Within r2SCAN+D3(BJ)-ATM+SOC, Zr_Al (site 1 of 2) in D022 NbAl3 [I4/mmm] (substituted fraction x = 1/27) is found to have an electronic density of states near the Fermi level (within about 0.4 eV) of 0.181 states/eV per atom.
In3GaSb4 [Pm-3m] was studied in PBEsol, where its E_form equals 0.0 eV per atom.
MgCd3S2Se2(11-20) [R3m] (10.5 Å slab) was studied in HSE06, where its theoretical band-gap energy equals 2.5 eV.
Within PBEsol, a neutral N interstitial in La5Ru2Zn [Fmmm] (32-atom cell) (remark: doubtful: it relaxed to a cell whose proportions differ from the given one's by over 8%) is found to have an electronic density of states near the Fermi level (within about 0.4 eV) of 0.884 states/eV per atom.
Lu_Gd in GdIr2 [Fd-3m] (substituted fraction x = 1/8) was studied in PBEsol, where its a-axis lattice constant equals 7.503 Å, its average bond length at the dopant site (16 nearest neighbors) equals 3.131 Å and its relative change in mean atomic volume equals -0.394 %.
Within MS2, rock-salt SrS(110) (4.2 Å slab) is found to have an ionization potential of 4.7 eV.
An atomically thin sheet of TiS3 [Cmcm] (layer count 2) was studied in HSE06+D3, where its energy of cleavage equals 0.3 J/m^2.
Within r2SCAN+D3(BJ)-ATM, neutral V_O in Ba4Cu3O6Se [Im-3m] (28-site supercell) is found to have an electronic density of states near the Fermi level (within about 0.4 eV) of 0.204 states/eV per atom.
Within Stillinger-Weber (force field), Cd4Zn3S7 [Imm2] is found to have a Voigt–Reuss–Hill shear modulus of 33.21 GPa, a Young's modulus (Voigt–Reuss–Hill average) of 86.18 GPa and a Poisson's ratio (Voigt–Reuss–Hill average) of 0.297.
MoPt3 [P63/mmc] was studied in r2SCAN, where its a-axis lattice constant equals 5.526 Å, its cell parameter along the c axis equals 4.613 Å, its density equals 18.55 g/cm³, its mean nearest-neighbour distance equals 2.707 Å and its mean bond length at the Mo site for 12-fold coordination equals 2.772 Å.
Within HSE06, Mo substituting for Zn in Zn2SiO4 [I-42d] (1 in 16) is found to have an a-axis lattice constant of 7.091 Å, a cell parameter along the c axis of 6.451 Å, an average bond length at the dopant site (4 nearest neighbors) of 2.121 Å and a relative change in mean atomic volume of 1.409 %.
Within r2SCAN, Ni2InSn2(100) [Pmmn] (4.4 Å slab) is found to have a mean nearest-neighbour distance of 2.588 Å, a film thickness (nucleus to nucleus) of 2.489 Å and a separation of the closest pair of atoms of 2.567 Å.
Within r2SCAN, Ta6MoC7 [C2/m] is found to have an electronic density of states near the Fermi level (within about 0.4 eV) of 0.320 states/eV per atom.
Rb2TeBr6 [I4/m] was studied in r2SCAN, where its a-axis lattice constant equals 7.601 Å and its cell parameter along the c axis equals 11.12 Å.
Se_Bi in SrAuBi [P63/mmc] (substituted fraction x = 1/8) was studied in r2SCAN, where its a-axis lattice constant equals 4.849 Å, its cell parameter along the c axis equals 8.680 Å, its average bond length at the dopant site (3 nearest neighbors) equals 2.785 Å and its relative change in mean atomic volume equals -1.882 %.
Within r2SCAN, neutral V_Pt in MgPtPdGe [F-43m] (32-atom host supercell, chemical potentials taken from the elemental phases) (remark: doubtful) is found to have a defect formation enthalpy ΔHf of 0.8 eV.
Ca_Sr (site 1 of 2) in Sr3Zr2RuO9 [P4/mmm] (substituted fraction x = 1/6) was studied in PET-OMat-S (machine-learned potential), where its substitutional energy equals 0.6 eV.
Within PBEsol, Pt4Se3S [P-1] is found to have an E_form of -0.3 eV per atom.
Neutral V_Sc (site 4 of 4) in Sc4InAl2N7 [Cm] (42-atom host supercell, chemical potentials taken from the elemental phases) was studied in WC (remark: doubtful: it includes the strain energy of another functional's geometry), where its defect formation enthalpy ΔHf equals 9.1 eV.
Sc6BiSe3 [P21/m] was studied in PBEsol, where its electronic density of states near the Fermi level (within about 0.4 eV) equals 0.713 states/eV per atom, its Voigt–Reuss–Hill shear modulus equals 31.32 GPa, its Young's modulus (Voigt–Reuss–Hill average) equals 81.72 GPa, its Poisson's ratio (Voigt–Reuss–Hill average) equals 0.304, its polycrystalline longitudinal elastic wave velocity vl equals 4.529 km/s and its isotropic aggregate VS equals 2.401 km/s.
Cu2O(100) [Cmcm] (11.0 Å slab) was studied in HSE06, where its theoretical band-gap energy equals 2.3 eV. When bulk Cu2O (Pn-3m) is measured, the band gap is 2.17 eV (0 K).
Cs4PdPtTe4 [C2/m] was studied in PBEsol, where its volume per atom equals 37 Å³/atom.
Within HSE06, S_Cl (site 2 of 4) in GaAlCl4 [P21/c] (substituted fraction x = 1/16) (remark: doubtful: it includes the strain energy of another functional's geometry) is found to have a substitutional energy of 2.1 eV.
Within r2SCAN, Hf2Ir2CoNiGa2 [P-4m2] is found to have an electronic density of states near the Fermi level (within about 0.4 eV) of 0.417 states/eV per atom, a spin polarisation near the Fermi level of 26.32 % and a largest local spin magnetic moment μ_spin of 1.419 Bohr magnetons.
An atomically thin sheet of HfSeHBr [R3m] (layer count 2) was studied in rev-vdW-DF2 (remark: doubtful), where its electron affinity equals 5.3 eV.
Within r2SCAN, Na substituting for Li (6-fold site) in Li2MgCoF6 [R3] (1 in 8) is found to have a theoretical widest band gap in the vicinity of the Fermi level of 1.945 eV and a theoretical ε(lowest unoccupied) − ε(highest occupied) of 1.945 eV.
Within HSE06, the (100) surface of CaNi4Sb2 [P42/mnm] (11.3 Å film) is found to have an electronic density of states near the Fermi level (within about 0.2 eV) of 0.406 states/eV per atom.
LaCN2Cl [P21/m] was studied in AM05, where its E_form equals -1.4 eV per atom.
MgCdS2(010) [Pmc21] (21.1 Å slab) was studied in BEEF-vdW, where its electron affinity equals 4.3 eV.
Within optB88-vdW, Se_Te (4-fold site) in PdTe4 [Pmna] (substituted fraction x = 1/32) (remark: doubtful: it includes the strain energy of another functional's geometry) is found to have a substitutional energy of 0.1 eV.
Within r2SCAN, Ni_Sn in Cu3Sn [P63/mmc] (substituted fraction x = 1/6) is found to have an a-axis lattice constant of 5.402 Å, a cell parameter along the c axis of 4.291 Å, an average bond length at the dopant site (12 nearest neighbors) of 2.589 Å and a relative change in mean atomic volume of -3.446 %.
Within r2SCAN+SOC, neutral V_Ir (next to 10 Ir and 2 Zn) in Ir7Zn [Fm-3m] (supercell size: 32 atoms, chemical potential limit: Zn-rich) (remark: doubtful) is found to have a defect formation enthalpy ΔHf of 1.6 eV.